First-principles data

With DFT-r2SCAN, we obtain for a (11-2) slab of Fe3Ir2 in C2/m a surface energy of 2.25 J/m². Calculations on a (10-12) slab of LaAl2Si2 in P-3m1 with DFT-r2SCAN yield a surface energy of 0.89 J/m². With r²SCAN+U+rVV10, we obtain for a (101) slab of Cs2NiO2 in I4/mmm a surface energy of 0.38 J/m². With r²SCAN+rVV10, we obtain for a (111) slab of beta-pyrochlore CsOs2O6 a surface energy of 1.06 J/m².